Computed values

Calculations on a neutral interstitial hydrogen atom (H_i) in Cs2MnF2Cl4 [I4/mmm] (supercell size: 36 atoms) with PBEsol yield a total magnetic moment per cell of 13 μ_B and a maximum local spin moment of 2.609 μ_B.
With r²SCAN+D3(BJ), we obtain for CuCd2GaS4 [I-42m] (remark: doubtful: it includes the strain energy of another functional's geometry) an E_f of -0.76 eV per atom.
With vdW-DF3-opt1, we obtain for InAl2N3 [Cc] a computed widest gap in the density of states around E_F of 2.050 eV and a computed highest occupied to lowest unoccupied eigenvalue gap of 2.050 eV.
Calculations on a neutral Si vacancy (next to 4 Mo, 1 Nb and 5 Si) in NbWMo2Si8 [I4/mmm] (24-atom cell, from the pure elements) with MACE-MPA-0 (machine-learned potential) yield a formation enthalpy of 2.23 eV.
With PBEsol, we obtain for Co2Ag2Cu [R3m] an E_f of 0.36 eV per atom.
Calculations on N substituting for Te in rock-salt GaTe [Fm-3m] (1 in 16) with mBEEF (remark: doubtful: it includes the strain energy of another functional's geometry) yield an energy of substitution of 1.41 eV.
Calculations on VCo3Se4 [P-43m] with BEEF-vdW yield a computed highest occupied to lowest unoccupied eigenvalue gap of 0.000 eV.
With PBEsol, we obtain for Zr substituting for V in B2 VRu [Pm-3m] (1 in 16) a density of states within about 0.4 eV of the Fermi energy of 1.512 states/eV per atom.
With PBEsol, we obtain for the (110) Ti3NSe surface [Cmcm] (d_slab = 6.1 Å) a computed E_g of 0.00 eV.
With optB88-vdW, we obtain for the (100) FePd6Zn5 surface [C2/m] (d_slab = 13.0 Å) a computed E_g of 0.00 eV.
With HISS, we obtain for FeCu3Sb4Te4 [Pm] (remark: not the ground state) a maximum local spin moment of 2.890 μ_B and a CuSbTe–FeSbTe mixing energy (Pnma endmembers as reference) of -1.489 meV/atom.
Calculations on Mg3Y3Pt2Al [P31m] with PBEsol yield a density of states within about 0.4 eV of the Fermi energy of 0.685 states/eV per atom.